Computed values

At the r2SCAN+rVV10 level, the Cu3AgNi (11-20) surface (space group R3m, #160) (thickness t = 6.5 Å) shows an electron work function of 4.38 eV.
According to PBEsol+U, NpOSe (space group P4/nmm, #129) has a largest atomic spin magnetic moment of 2.898 μB.
According to r²SCAN, a neutral vacancy on the In sublattice (V_In) (site 2 of 2) in Al2GaInN4 (space group P3m1, #156) (supercell of 48 atoms) has a total magnetization of the cell of 3 μB and a largest atomic spin magnetic moment of 0.661 μB.
According to optB88-vdW, WAl12 (space group Im-3) (remark: doubtful) has a D(E) averaged from about 0.4 eV below to about 0.4 eV above EF of 0.323 states/eV per atom.
According to N12-SX, a neutral O vacancy in La2FeZnO6 (space group R-3) (40-atom cell) (remark: doubtful: the run may have ended in a false, metastable or unconverged electronic or spin state) has a total magnetization of the cell of 8 μB and a largest atomic spin magnetic moment of 3.020 μB.
According to PBEsol, the YGe3 (100) surface (space group Cmcm, #63) (thickness t = 10.0 Å) has a D(E) averaged from about 0.2 eV below to about 0.2 eV above EF of 0.635 states/eV per atom.
According to AM05, Ni substituting for Cu (4-fold site) in Ca2MgCu3As4 (space group P-4m2) (1 in 12) has a D(E) averaged from about 0.4 eV below to about 0.4 eV above EF of 0.217 states/eV per atom.
According to r²SCAN, the (10-10) surface of Sc3CoIn (space group P63/mmc) (11.8 Å film) has an electron work function of 3.37 eV.
According to rVV10, PtSn2ZrSe8 (space group C2, #5) (remark: without LO-TO splitting) has a highest phonon wavenumber at q = 0 (without LO–TO splitting) of 220 cm⁻¹.
At the HSE06 level, a Se dopant on an As site (Se_As) in MgCaK2As2 (space group P-4m2, #115) (1/8 substitution) shows a calculated maximum gap around the Fermi energy of 1.589 eV and a calculated energy separation between the highest filled and lowest empty states of 0.000 eV.
At the HSE06 level, MnLiCl3 (space group R-3, #148) (remark: doubtful) shows a hole effective mass mh* harmonically averaged over directions of 1.986 m₀.
At the PBEsol level, the (110) surface of RbAgC2 (space group P4/mmm) (18.9 Å film) shows an electron affinity of 2.66 eV.
At the PBEsol+DMFT level, a (100)-oriented slab of Pd8MnV2 (film thickness ~13 Å, plane indexed on the ordered lattice) shows a calculated band gap of 0.00 eV.
At the r²SCAN level, a neutral Ba vacancy in Ba2LuBiO6 (space group C2/m) (30-atom cell) shows a total magnetization of the cell of 2 μB and a largest atomic spin magnetic moment of 0.194 μB.
According to PBEsol, Cu2CaSi (space group R-3m, #166) has a bulk modulus K of 73 GPa.
At the r2SCAN+rVV10 level, a nanosheet of ReMo3TaS10 (space group Cm, #8) (thickness 1 layer) shows a calculated band gap of 0.65 eV.
At the PET-OMat-S (machine-learned potential) level, Co2La4SiGe3 (space group Cm, #8) shows a volume of 23.1 Å³/atom.
According to SOGGA, the (010) surface of TlI3 (thallium(I) triiodide) (space group Pnma, #62) (thickness t = 15.5 Å) has an E_vac − E_VBM of 5.96 eV.
According to r²SCAN, a Hg dopant on an Al site (Hg_Al) (next to 7 Al and 5 W) in Al8MoW2 (space group C2/m, #12) (1/24 substitution) has an energy of substitution of 2.27 eV.
At the PBEsol level, the Al5Fe (001) surface (space group Pmma, #51) (thickness t = 13.9 Å) shows a specific surface energy of 1.45 J m-2.
According to HSE06, the Al2IrHf (010) surface (space group Cmcm, #63) (thickness t = 9.6 Å) has an electron work function of 3.47 eV.
According to PBEsol, a Pb dopant on a Mg site (Pb_Mg) in In2Pd4LaMg (space group R-3m, #166) (1/4 substitution) has an energy of substitution of 1.54 eV.
According to OFR2, Mo2V (space group Cmcm, #63) has a D(E) averaged from about 0.2 eV below to about 0.2 eV above EF of 0.540 states/eV per atom.
According to SOGGA, a Mo dopant on a Ta site (Mo_Ta) in TaLiNa2S4 (space group P-42m, #111) (1/4 substitution) has a total magnetization of the cell of 1 μB and a largest atomic spin magnetic moment of 0.667 μB.